DFT results

MACE-MPA-0 (machine-learned potential) gives Ba2O4PbSr (Cmmm) (remark: doubtful: the cell and its end members may not have kept one structure) a formation energy referenced to the Cmmm phases of Ba3SrO4 and Pb3SrO4 of -3.323 meV atom⁻¹.
r2SCAN predicts that Al4HfPt5 (P4/mmm) has a density of states N(E) averaged over approximately E_F ± 0.2 eV of 0.400 states/eV per atom.
HSE06 gives Mg2Pb3 (R-3m) (remark: without LO-TO splitting) a highest Γ-point phonon frequency of 198 cm⁻¹.
HSE06 predicts that TiB (Cmcm) has a calculated energy band gap of 0.00 eV. As measured, TiB (Pnma) has a band gap of 0 eV (a metal, no gap).
LDA gives GaSb (C2/m) a density of states N(E) averaged over approximately E_F ± 0.4 eV of 0.061 states/eV per atom.
r2SCAN predicts that SiV5 (Cmmm) (under 4.5 GPa) has a unit cell dimension a of 4.046 angstrom, a b of 12.20 angstrom, a lattice parameter c of 3.097 angstrom, a crystallographic density D_x of 6.142 g/cm³, a nearest-neighbor distance averaged over all atoms of 2.518 angstrom and a minimum distance from V to its nearest neighbors of 2.487 angstrom.
HSE06 gives NaO3Ru (R-3c) (remark: doubtful) a calculated energy band gap of 1.51 eV.
HSE06 gives SnGe6Si (P3m1) a mean atomic volume of 23.9 Å3/atom.
LDA gives Hf3MgN4 (Pm-3m) (under +1.2% shear between [001] and [110]) a density of states N(E) averaged over approximately E_F ± 0.2 eV of 0.147 states/eV per atom, an energy relative to the unstrained structure of 0.853 meV atom⁻¹ and a shearing stress (τ) of 2.105 GPa.
HISS gives Al4GeIr5 (P4/mmm) a calculated energy band gap of 0.00 eV.
r2SCAN-L predicts that NiRh5 (P4/mmm) (uniaxial [001] strain of -1%) has a density of states N(E) averaged over approximately E_F ± 0.2 eV of 1.475 states/eV per atom, an energy relative to the unstrained structure of 0.890 meV atom⁻¹ and an axial stress under uniaxial loading (tensile positive) of -2.370 GPa.
r2SCAN+rVV10 predicts that CoIn2Ir3Zr2 (C222) ((010) in-plane biaxial strain of +2%) has a mean atomic volume of 16.8 Å3/atom.